r2SCAN+rVV10 gives orthorhombic BaSr2SnSe4 in No. 74 a barycentre of the filled part of the Se 4p band referenced to the valence band edge Ev of -1.61 eV.
r2SCAN+rVV10 shifted to the HSE06 gap gives Rb2NaAlAs2 in Ibam a refractive index at 589 nm for light polarized along a of 2.91, a refractive index nb at 589 nm of 2.82 and a refractive index at 589 nm for light polarized along c of 3.02.